Computed values

We ran HSE06 hybrid DFT on a complex of phosphorus substituting for silicon and a vacancy on the oxygen sublattice (PSi–VO) in alpha-quartz SiO2 (P3_221) (charge 0, spin 1/2, about C1 symmetry, nucleus: O with 1 Si at 1.62 Å and 1 P at 1.64 Å, 4.11 Å from the atom with the most spin) and found that its isotropic hyperfine parameter a for ¹⁷O is -90.8 MHz, its b(¹⁷O) in A∥ = a + 2b is -15.4 MHz, its nuclear quadrupole coupling constant of ¹⁷O is -6.63 MHz, its quadrupolar asymmetry parameter ηQ is 0.30, its spin-up minus spin-down electron count in the atom's Voronoi cell is 0.094 electrons and its site-projected net spin of s character (PAW sphere) is 0.010 electrons.